Simulation summary

crystal & symmetry & system & functional & Fermi-surface average of v_F [10⁵ m/s] & strain energy E_s [meV atom⁻¹] & mean in-plane stress σ_∥ (positive = tensile) [GPa] \\
\hline
Ti2Rh & I4/mmm & -3.6% biaxial strain in the (001) plane, other dimensions held & HISS & 6.198 & 62.09 & -20.16 \\